Computed values

* RuW$_5$Ta$_6$ (space group Immm, No. 71): MACE-MPA-0 (machine-learned potential) V/N 17 Å3/atom
* ZrYSb (space group I4/mmm, No. 139): GGA-PBEsol V/N 24 Å3/atom
* Al$_2$SiGeO$_6$ (space group P31m, No. 157): r²SCAN V/N 11 Å3/atom
* V4Co3Os (space group Im-3m): LDA V/N 12 Å3/atom